ordered Hf0.5Ti0.5O2 in I4_1/a by r²SCAN (remark: without LO-TO splitting) => highest optical phonon frequency at Γ 786 cm^-1
Ca5VN5 in Pbcm, temp. 600 K by r²SCAN => 3rd-order/2nd-order force ratio in percent for thermal displacements with classical statistics 19, four-phonon percentage of the total scattering rate of heat-carrying phonons 10, off-diagonal contribution to lattice thermal conductivity in percent 32
skutterudite Co2Ge3S3 in R-3 by r²SCAN => mean longitudinal optical phonon energy 33 meV
Mg2ZnWN4 in I-42m by r²SCAN => highest phonon frequency ω_max 918 cm^-1, DOS-weighted average phonon frequency ωav 406 cm^-1, Debye temperature ΘD based on the mean phonon frequency ⟨ω⟩ 779 K, largest gap in the vibrational density of states (VDOS) 107 cm^-1, phonon zero-point energy EZP 75.5 meV per atom, cv at 298 K 0.405 kJ/(kg K)
LiCaN in Pnma, positive charge carriers (holes) by r2SCAN+SOC => Seebeck coefficient S at T = 600 K and doping concentration 1e+18 cm⁻³ 817 μV/K, Seebeck coefficient S at T = 600 K and doping concentration 1e+19 cm⁻³ 618 μV/K, Seebeck coefficient S at T = 600 K and doping concentration 1e+20 cm⁻³ 422 μV/K, Seebeck coefficient S at T = 600 K and doping concentration 1e+21 cm⁻³ 236 μV/K
Mg2InNbO6 in R3 by r²SCAN => high-frequency dielectric constant 4.18, ionic contribution to the dielectric constant 12.5, optical refractive index 2.05, optical birefringence 0.034, R (below Eg) 0.118, optical polarizability 13.8 Å³ per formula unit
Mg3Ta2O8 in C2/c, positive charge carriers (holes) by r2SCAN+SOC => Seebeck coefficient S at T = 600 K and doping concentration 1e+18 cm⁻³ 809 μV/K, Seebeck coefficient S at T = 600 K and doping concentration 1e+19 cm⁻³ 611 μV/K, Seebeck coefficient S at T = 600 K and doping concentration 1e+20 cm⁻³ 413 μV/K, Seebeck coefficient S at T = 600 K and doping concentration 1e+21 cm⁻³ 218 μV/K
Rh2UO6 in P4_2/mnm, positive charge carriers (holes) by r2SCAN+SOC (remark: The undoped crystal's own electrons and holes change the coefficient by 10 μV/K or more up to 10¹⁹ per cm³ at 600 K and up to 10²⁰ at 900 K, and the second set's often at heavier doping and lower temperature too. Those values hang on the gap, and on giving electrons and holes the same relaxation time. r2SCAN usually makes a gap too narrow. HSE06 gives these bands a gap of 1.95 eV) => Seebeck coefficient S at T = 600 K and doping concentration 1e+18 cm⁻³ 455 μV/K, Seebeck coefficient S at T = 600 K and doping concentration 1e+19 cm⁻³ 462 μV/K, Seebeck coefficient S at T = 600 K and doping concentration 1e+20 cm⁻³ 378 μV/K, Seebeck coefficient S at T = 600 K and doping concentration 1e+21 cm⁻³ 190 μV/K